Co$_{2}$LaAsN in Cmcm by r²SCAN (remark: doubtful) => mean atomic volume 14.6 Å3/atom
AuPdSc$_{2}$ in P4/mmm by r²SCAN => mean atomic volume 18.6 Å3/atom
In$_{2}$Hf in I4$_{1}$/amd by r²SCAN => mean atomic volume 21.7 Å3/atom
YSeO$_{3}$F in P2$_{1}$/c by r²SCAN => mean atomic volume 13.5 Å3/atom